When lanthanum scandium tantalum oxide (LaScTa2O8) [C2, no. 5] (-3% (100) biaxial strain, out-of-plane dimension fixed) is calculated with evGW0@PBEsol, the computed band gap is 6.0 eV.

When O3SSi2 [C2, no. 5] is calculated with hybrid DFT (HSE06), the computed band gap is 6.1 eV.

We ran DFT (r2SCAN) on AlB4P3As2 [R3m] (at 1.5 GPa) and found that its computed band gap is 0.4 eV.

We ran hybrid DFT (HSE06) on sodium strontium aluminum hydride (NaSrAlH6) [F-43m, no. 216] and found that its computed band gap is 3.6 eV.